AlAu/amorphous ZrO₂ gate stack | r2SCAN (remark: a learned potential made the glass) | electrode work function (WF) after interface cleavage: 4.27 eV | rigid work of separation: 2.10 J m⁻²
TiTl/amorphous HfO₂ gate stack | r2SCAN (remark: a learned potential made the glass) | electrode work function (WF) after interface cleavage: 3.60 eV | rigid work of separation: 1.25 J m⁻²
RuSn on amorphous ZrO2 | r2SCAN (remark: a learned potential made the glass) | electrode work function (WF) after interface cleavage: 4.38 eV | rigid work of separation: 0.403 J m⁻²
Be₃Nb/amorphous ZrO₂ gate stack | r2SCAN (remark: a learned potential made the glass) | electrode work function (WF) after interface cleavage: 4.09 eV | rigid work of separation: 3.40 J m⁻²